niobium-doped WS2 with a dopant concentration of 10^20.46 cm⁻³, grown at 1100 °C and anion share 0.85; HSE06 defect energies with mass action; log10 of the free hole concentration p in cm⁻³: 20.46; dopant chemical potential relative to saturation: -0.160 eV
Ce2AsN2 [I4/mmm]; DFT (r2SCAN); mean atomic volume: 19.5 Å3/atom
VRh [Cmmm]; r2SCAN+rVV10; formation energy from the elements: -0.44 eV per atom
35% CdTe-alloyed ZnTe:As (N_As = 10^17 cm⁻³, T_growth = 900 °C, anion share = 0); our DFT code (r2SCAN) (remark: in holes, at the solubility limit); log10 of the maximum achievable doping in cm⁻³: 20.10
ScRhSi [Pnma], (101) surface; PET-MAD, on structures that it relaxed and DFT didn't (remark: on (101), nearest to Si); energy barrier for N2(ads) dissociation from a machine learning force field (MLFF), with structures optimised by the same model: 0.74 eV; MLIP transition-state energy for N2 dissociation on MLIP-relaxed structures: -0.06 eV; MLIP energy of adjacent coadsorbed N2 fragments (MLIP-relaxed structures): -2.07 eV
Cs2ICl [I4/mmm]; r2SCAN+rVV10; mean atomic volume: 41.2 Å3/atom
sodium-doped ZnTe with a dopant concentration of 10^20 cm⁻³, grown at 1000 °C and anion share 0.98; VASP (PBEsol with hybrid band edges); log10 of the free hole concentration p in cm⁻³: 18.23; acceptor ionization energy E_A: 0.0447 eV; decimal logarithm of the solubility in atoms per cubic centimetre: 19.06; dopant chemical potential relative to saturation: 0.156 eV
ZnAl2Ir2O7 [R3m]; DFT (r2SCAN); formation energy from the elements: -1.90 eV per atom
HoRuIrSi2 [P4/nmm]; DFT (r2SCAN); formation energy from the elements: -1.08 eV per atom
4H polytype of SiC containing 10^17.5 Al dopant atoms/cm³ after 1800 °C growth in a 10^−1 bar hydrogen ambient with anion share 0.5 followed by annealing at 1200 °C; HSE06 with PBEsol spin-orbit shift and charged-cell correction (remark: hydrogen from H2 or its compound with the anion, whichever gives it the lower chemical potential); acceptor ionization energy E_A: 0.213 eV
10% CuBr-alloyed CuI:S (N_S = 10^15 cm⁻³, T_growth = 200 °C, anion share = 0.68); HSE (33% exact exchange) defect energies in mass action; log10 of the free hole concentration p in cm⁻³: 19.27; decimal logarithm of the solubility in atoms per cubic centimetre: 17.58; dopant chemical potential relative to saturation: -0.242 eV
antifluorite Mg2Sn [Fm-3m]; DFT (r2SCAN); calculated minimum direct energy gap: 2.02 eV; vs experiment: smallest direct gap 1.2 eV